optB86b-vdW gives α-TiNI (space group Pmmn) an E_f of -1.3 eV per atom.

r2SCAN+rVV10 predicts that lead bismuth telluride (PbBiTe4) (space group P2/m) has a spectral bandwidth of optical hyperbolicity of 0.81 eV, a C* of 6, a CIELAB L* of 85, a CIELAB a* of -2, a b* component in CIE L*a*b* color space of -6 and a plasma energy (minimum over polarisation directions) of 3.74 eV.

r2SCAN gives ilmenite-type calcium tin oxide an E_f of -2.5 eV per atom.

r2SCAN+rVV10 gives Rb2NiCl6 (space group I4/mmm) a calculated Eg of 0.3 eV.

r2SCAN with spin-orbit coupling gives LiIn2PS2 (space group P-4m2) a r2SCAN spin splitting at the valence band maximum of 1 meV, a Rashba parameter at the VBM (r2SCAN) of 0.10 eV Å, a r²SCAN spin-splitting energy ΔE at the CBM of 0.000 meV, a r²SCAN conduction-band-edge Rashba constant of 0.02 eV Å and a ΔE_valley (VBM, r2SCAN) of 0.000 meV.

r2SCAN+rVV10 gives magnesium polonide (space group F-43m) a V/N of 36 Å³/atom.

r2SCAN+rVV10 predicts that potassium copper sulfide (KCuS) (space group Pnma) has a mass density of 2.61 g/cm3, an energy above the lowest-energy combination of other phases of 24 meV atom⁻¹ and a cohesive energy per atom of 3.54 eV per atom.

PBEsol predicts that the Sr-Sn compound SrSn5 (space group P6/mmm) has an ωln of 6.0 meV, a clean-limit London penetration depth of 42 nm, a clean-limit coherence length of 152 nm, a relative width of the superconducting gap distribution on the Fermi surface of 35 % and a twice the first moment of the Eliashberg function α²F(ω) of 66 meV².